First-principles data

When the reaction IrCp(CO)* → Ir(Cp)* + CO* on Ir(111) is calculated with r2SCAN+rVV10//rev-vdW-DF2 (remark: the same calculation in rev-vdW-DF2 missed its lab check), the activation barrier from the adsorbed reactant is 0.03 eV.
We ran HSE06 on r2SCAN geometries on an O atom (bonded to 2 Ga and 1 Zn; 2.91 Å from the defect) at interstitial H (charge +1; as a hydroxyl; nearest metals Ga at 2.3 Å, Ga at 2.5 Å, Zn at 2.6 Å, In at 2.7 Å and Zn at 3.2 Å) in amorphous In-Ga-Zn-O (In:Ga:Zn = 2:2:1) (remark: such values missed their lab check; a learned potential made the glass) and found that its quadrupole coupling C_Q of ¹⁷O is 6.11 MHz.
We ran ωB97M-V//r2SCAN+rVV10 on the reaction Ga(CH3)3(g) + H* → Ga(CH3)2* + CH4(g) (exchange with a surface group; the molecule's C atom bonds to the surface group's H atom, and the rest of the molecule stays on the surface) at a surface P atom on H-covered GaP(001)-2×2 (dimers with one H each, 1.18 nm² simulation cell) (remark: not checked against measurements) and found that its activation barrier (from the adsorbed state) is 1.48 eV, its transition-state energy (relative to the separated reactants) is 0.57 eV, its reverse barrier (from the adsorbed products) is 1.49 eV and its overall barrier (largest rise from any state to a later one, desorption included) is 1.48 eV.
We ran RPBE on rescaled rev-vdW-DF2 geometries on a single Br-for-Sc substitution 4.9 Å under the mixed Al–Sc termination of Al3Sc(111) (Br displaced from the lattice site after relaxation) (remark: the same calculation in rev-vdW-DF2 missed its lab check on pure metals) and found that its substitution energy (Br taken from gaseous HBr minus ½ H2, Sc returned to solid Sc) is 4.89 eV.
When extra H atom at an interstitial site near the amorphous ZrO2/amorphous SiO2 interface (z = 0.8 Å into a-SiO2 (z = 0 at interface 1), nearest bonded atoms 1 O at q = +1 and 1 Zr at q = -1) is calculated with HSE06 (remark: one site in one model; shallow levels aren't counted; includes a wider rearrangement of the stack; its depth differs with its charge), the stable charge with the Fermi level at the VBM of amorphous ZrO2 is 1 e and the stable charge with the Fermi level at the CBM of amorphous ZrO2 is -1 e.
When the insertion channel of the gas-phase SiF2 + SnCl4 reaction leading to Sn(SiClF2)Cl3 is calculated with transition-state theory with Eckart tunneling on ωB97M-V//ωB97X-D3(BJ) (remark: this method missed its lab check on rates; may be far slower at low pressure), the log10 of the reaction probability per collision (100 °C, high-pressure limit) is -7.2, the log10 of the reaction probability per collision (200 °C, high-pressure limit) is -6.7, the log10 of the reaction probability per collision (300 °C, high-pressure limit) is -6.4 and the log10 of the reaction probability per collision (400 °C, high-pressure limit) is -6.1.
When the recoil ejection of Cu from the surface of bare Cu(110) slab (kick along the outward normal to the Cu atom, which has 11 Cu-Cu bonds to the surface and lies 1.14 Å below the highest atom, 0.72 nm² cell at 0 K) is calculated with r2SCAN molecular dynamics (remark: this method missed its lab check on differences between elements' cohesive energies; may be off, as the trajectory didn't conserve energy well; it probably has to squeeze past another atom), the threshold recoil energy is 5.77 eV and the ratio of the threshold recoil energy to the frozen-atom removal energy is 1.16.
When the reaction Si* + F* + HCOOH(g) → Si(HCOO)* + HF(g) at a top Si atom (originally bonded to 3 O and 1 F) on α-cristobalite SiO2(101) slab with a surface concentration of 4.9 F atoms per nm² (in-plane supercell area: 1.63 nm2) is calculated with HSE06-D3(BJ)//r2SCAN+rVV10 (remark: not checked against measurements), the reaction energy of the ligand's uptake is 0.52 eV.
When a defect pair of the La vacancy and F incorporated on the O sublattice in hexagonal lanthanum oxide in P-3m1, No. 164 (global-minimum configuration found for each charge state) is calculated with r2SCAN (remark: the supercell may bias an open shell's anisotropy; not checked against measurements), the slope of the formation energy with tensile biaxial strain in the (001) plane (charge -3, Fermi level at the valence band top) is -195 meV/%, the slope of the formation energy with tensile strain under uniaxial stress along [100] (charge -3, Fermi level at the valence band top, minimum over orientations) is -38 meV/% and the slope of the formation energy with tensile strain under uniaxial stress along [100] (charge -3, Fermi level at the valence band top, maximum over orientations) is -37 meV/%.
When the reaction Mo(CH2CHCHCH2)3(g) + 12 NH3(g) → Mo(s) + 12 HCN(g) + 21 H2(g) is calculated with RPBE//rev-vdW-DF2 (remark: this method missed its lab check, putting depositions too far uphill), the electronic reaction energy is 22.52 eV, the reaction free energy with each gas at 1 bar (200 °C) is 4.90 eV, the reaction free energy with each gas at 1 bar (300 °C) is 2.21 eV and the reaction free energy with each gas at 1 bar (400 °C) is -0.53 eV.
When zinc blende Al0.83Sc0.17N with Lu on 4.17% of the cation sites (stress-free, one quasi-random Al38Sc8Lu2N48 cell) is calculated with LDA (remark: not checked against measurements), the energy relative to the wurtzite phase is 79.1 meV per formula unit.
When the gas-phase fragmentation of precursor ion [CHF2CF2CH2F]⁻ (a loose complex) to product ion [CHF2CF2]⁻ by neutral loss of CH2F (parent molecule: 1,1,2,2,3-pentafluoropropane) is calculated with ωB97M-V//ωB97X-D3(BJ) (remark: not checked against measurements; the ion is at best metastable), the dissociation energy at 0 K is 2.38 eV.
We ran ωB97X-D3(BJ) on gaseous WCpH⁺ (quartet, cation of: (cyclopentadienyl)hydridotungsten) and found that its shortest W-C distance (center to ligand) is 2.285 Å, its longest W-C distance (center to ligand) is 2.301 Å, its W-H distance (center to ligand) is 1.770 Å and its Cp-W-H angle is 178 degrees.
We ran r2SCAN+rVV10 on Si(100)-(2×1) with one F on each dimer atom and adsorbed PH3 (adsorbed as the whole molecule, 0.85 per square nanometre) and found that its net Bader charge on the adsorbate is 0.09 e and its vacuum level shift on adsorption is -0.49 eV.
We ran rev-vdW-DF2//PBE0-D3(BJ) on the gas-phase reaction Al(N(CH3)2)(C2H5)2 → AlH(N(CH3)2)(C2H5) + C2H4 (remark: the same calculation in ωB97M-V missed its lab check on main-group barriers) and found that its activation enthalpy at 298 K (one step) is 137.4 kJ/mol.
We ran r2SCAN+rVV10 on BMe3 adsorbed on bare Co(0001) (adsorbed as the whole molecule, 1.19 per square nanometre) and found that its net Bader charge on the adsorbate is -0.41 e, its work function change on adsorption is -0.95 eV and its magnitude of the adsorbate's Hirshfeld spin moment is 0.15 μB.
When NH2/NH3-terminated AlN(0001) (3:1, one ligand on every top Al) after NH2-to-Cl exchange at 9.0 sites/nm² (in-plane supercell area: 1.00 nm2) is calculated with HSE06//r2SCAN+rVV10 (remark: the polar slab has an unscreened field), the highest occupied level of the slab's upper half (relative to vacuum) is -6.89 eV.
We ran LAK on r2SCAN geometries on an O atom (bonded to 2 Ga and 1 Zn; 3.01 Å from the defect) at an O vacancy holding two H (charge +2; as one H on metal and a hydroxyl; the missing O was bonded to 1 Ga and 3 Zn; nearest metals Ga at 1.8 Å, Zn at 2.1 Å, Zn at 2.3 Å, Zn at 2.8 Å and Zn at 3.3 Å) in amorphous In-Ga-Zn oxide (In:Ga:Zn = 1:3:6) (remark: such values missed their lab check; a learned potential made the glass; the structure isn't a minimum in HSE06) and found that its quadrupole coupling C_Q of ¹⁷O is 5.21 MHz.
When gaseous Ga(NEtMe)2 (name: bis(ethylmethylamido)gallium) is calculated with binary-encounter-Bethe (BEB) theory on Hartree-Fock orbitals with an ωB97M-V threshold (remark: not checked against measurements), the total electron-impact ionization cross section at 50 eV is 22.1 Å², the total electron-impact ionization cross section at 70 eV is 23.5 Å², the total electron-impact ionization cross section at 100 eV is 23.0 Å², the total electron-impact ionization cross section at 200 eV is 18.5 Å², the total electron-impact ionization cross section at 500 eV is 11.1 Å² and the total electron-impact ionization cross section at 1000 eV is 6.81 Å².
When the gas-phase dissociation AlMe2(NMe2)⁺ → AlMe(NMe2) + CH3⁺ is calculated with ωB97M-V//ωB97X-D3(BJ) (remark: not checked against measurements), the dissociation energy at 0 K is 5.73 eV.
We ran PBEsol on r2SCAN geometries on Pt substituting for Ru at the (10-12) coherent twin boundary in ruthenium (Ru) in P63/mmc, No. 194 (remark: not checked against measurements) and found that its segregation energy (on the tighter site in the fault plane, negative if bound) is 0.127 eV and its segregation energy (on the lowest site near the fault, negative if bound) is -0.153 eV.
We ran HSE06 on r2SCAN geometries on an O atom (bonded to 1 In and 3 Zn at 2.02 to 2.17 Å) in amorphous In-Ga-Zn-O (In:Ga:Zn = 1:1:2) (non-defective cell, melt-quench realization 2) (remark: such values missed their lab check; a learned potential made the glass) and found that its quadrupole coupling C_Q of ¹⁷O is 1.76 MHz.
We ran r2SCAN+rVV10 on polar orthorhombic (Pca21) HfO2 ((111) film at +1% biaxial strain, single domain, axis 1 the long one and 3 along the polarization as counted from fluorite) (remark: not checked against measurements) and found that its elastic constant C44 is 96 GPa, its elastic constant C55 is 92 GPa and its elastic constant C66 is 135 GPa.
We ran optB88-vdW//rev-vdW-DF2 on B2 V3 in P4/mbm, No. 127 (remark: not checked against measurements) and found that its harmonic enthalpy of formation at 298 K is -0.705 eV/atom.
We ran r2SCAN+rVV10 on Zn-Zr co-doped wurtzite GaN with 8.33% Zn and 8.33% Zr on the cation sites ((0001)-oriented film at 0% biaxial strain, single Ga40Zn4Zr4N48 special quasirandom structure) and found that its mean Born effective charge of N (perpendicular to c) is -2.71 e and its mean Born effective charge of N (along c) is -2.88 e.
We ran r2SCAN+rVV10 on the band of the N-H stretch of hydrogen-bonded NH bonded to two Si (one mode per cell) at the reacting site after the step N-H* + SiH3(NiPr2) → N-SiH3* + HNiPr2 on NH2/NH-terminated β-Si3N4(0001) (6.0 NH2 nm⁻², 6.0 NH nm⁻²) (slab model with a cell area of 1.5 nm²) (remark: the product may have lower forms) and found that its mean length of the stretching bonds is 1.019 Å, its Cartesian force constant between the bond's two atoms (along the bond) is 38.4 eV/Å² and its hydrogen-bond length from H to N is 2.03 Å.
We ran ωB97M-V//ωB97X-D3(BJ) on gaseous CuO2⁺ (rearranged, cation of: copper dioxide) and found that its ground-state spin multiplicity is 5.
When a Si dangling bond (backed by three Si, a centre of the Pb family) near the interface of Si2N2O on (001)-oriented Si (0.8 Å into the Si from interface 1, total charge 0, reaction: Si• + HF → Si-F + H) is calculated with HISS (remark: one path at one site in one model; the released atom ends up bonded, not free; an end point may not be fully relaxed; the path dips below its start; not checked against measurements), the forward barrier is 0.93 eV and the reaction energy (final less initial state) is -1.20 eV.
We ran ωB97M-V//ωB97X-D3(BJ) on the reaction SbBr2(NH2)(g) + e⁻ → SbBr(NH2)⁺(g) + Br(g) + 2e⁻ (remark: not checked against measurements) and found that its thermochemical threshold energy at 0 K is 10.06 eV.
We ran r2SCAN on N on O's site in amorphous In-Zn oxide (In:Zn = 1:3) (charge +1, as N bonded to an O, with O bonded to Zn at 2.10 Å, In at 2.13 Å, In at 2.55 Å, and N bonded to Zn at 1.96 Å, Zn at 1.96 Å, Zn at 2.06 Å, In at 2.46 Å) (remark: a learned potential made the glass; the holes would rather be in the valence band) and found that its O-N bond length is 1.587 Å, its highest harmonic wavenumber of the defect's atoms, with the host held is 664 cm-1, its Bader charge of that O is -0.88 e and its Bader charge of that N is -0.93 e.
We ran RPBE//rev-vdW-DF2 on SiH3SiHSiH3(a) → SiH3SiH(a) + SiH3(a) at the Si-terminated Mo3Si(110) surface (remark: an adsorbate has partly split) and found that its activation barrier from the adsorbed reactant is 0.41 eV.
When the gas-phase dissociative ionization e⁻ + PMe2(OSiMe3) → PMe(OSiMe3) + CH3⁺ + 2 e⁻ is calculated with r2SCAN-D4//ωB97X-D3(BJ) (remark: not checked against measurements), the thermochemical threshold energy at 0 K is 12.94 eV.